DFT results

When Th3AlC (Pm-3m) is calculated with DFT (r2SCAN), the heat of formation is -0.28 eV per atom.

When YNiBN (P4/nmm) is calculated with DFT (r2SCAN), the heat of formation is -1.21 eV per atom.